Simulation summary

r2SCAN run on MgTi4Co5 (#123), (105) slab finished: surface energy γ = 2.21 J m-2
r2SCAN run on Fe3Au (P4/mmm), (100) surface finished: surface energy γ = 1.87 J m-2
PBEsol run on MnCoSi2 (#4), (201) slab, ISPIN = 1 finished: surface energy γ = 2.57 J m-2
r2SCAN run on Ta2Be (#140), (101) slab finished: surface energy γ = 3.05 J m-2
r2SCAN run on Fe2Al9 (#14), (101) slab finished: surface energy γ = 1.31 J m-2
r2SCAN run on LiNb2O5 (Cmcm), (130) surface finished: surface energy γ = 0.95 J m-2
r2SCAN run on ZnBeO2 (#33), (010) slab finished: surface energy γ = 1.29 J m-2
r2SCAN run on A15 V3Ir (#223), (221) slab finished: surface energy γ = 3.48 J m-2
r2SCAN run on MnPd6Zn5 (Cmmm), (021) surface finished: surface energy γ = 1.64 J m-2
r2SCAN run on ZrAuIn (#216), (100) slab finished: surface energy γ = 1.74 J m-2
r2SCAN run on Sr2ZnTeO6 (#12), (110) slab finished: surface energy γ = 1.04 J m-2
r2SCAN+rVV10 run on hexagonal antiperovskite Ba3SbN, (11-20) slab finished: surface energy γ = 0.70 J m-2
r2SCAN+rVV10 run on C7H4OClF (#14), (101) slab finished: surface energy γ = 0.16 J m-2
r2SCAN run on BeZnSi2P4 (#121), (103) slab finished: surface energy γ = 1.19 J m-2
r2SCAN run on Fe7Ir (#229), (100) slab finished: surface energy γ = 2.60 J m-2
r2SCAN run on Y4Ni2Zn3 (#10), (10-1) slab, ISPIN = 1 finished: surface energy γ = 1.12 J m-2
r2SCAN run on CaCo5P3 (#63), (010) slab finished: surface energy γ = 1.83 J m-2
r2SCAN run on K2NaAlAs2 (#72), (010) slab finished: surface energy γ = 0.19 J m-2
PBEsol run on Th2NbB6C3 (#191), (0001) slab finished: surface energy γ = 2.64 J m-2
r2SCAN run on Fe8Co2Cu (#12), (101) slab finished: surface energy γ = 2.49 J m-2
r2SCAN run on CaRu2Ga3 (#63), (130) slab finished: surface energy γ = 1.38 J m-2
r2SCAN run on Ti2NbTl (#63), (110) slab finished: surface energy γ = 1.55 J m-2
r2SCAN run on Sc2TeSe2 (Immm), (011) surface finished: surface energy γ = 0.32 J m-2
r2SCAN+rVV10 run on LiPbCl3 (#63), (011) slab finished: surface energy γ = 0.35 J m-2
r2SCAN run on LaIr2O6 (#162), (10-12) slab (remark: perhaps lowered by a distortion) finished: surface energy γ = 1.21 J m-2
r2SCAN+rVV10 run on anti-Ruddlesden-Popper Ca4Sb2O, (001) slab finished: surface energy γ = 0.57 J m-2
r2SCAN run on SrLa2Se4 (#122), (100) slab finished: surface energy γ = 0.63 J m-2
r2SCAN run on Fe7Co4Ga (#2), (12-1) slab finished: surface energy γ = 2.43 J m-2
r2SCAN run on Ca4ZrN4 (#2), (100) slab finished: surface energy γ = 1.16 J m-2
r2SCAN run on In2SnTe (#122), (211) slab finished: surface energy γ = 0.41 J m-2
r2SCAN run on Fe5B6 (#65), (111) slab finished: surface energy γ = 1.88 J m-2
r2SCAN run on Sr4LaO(BO3)3 (#8), (001) slab finished: surface energy γ = 0.91 J m-2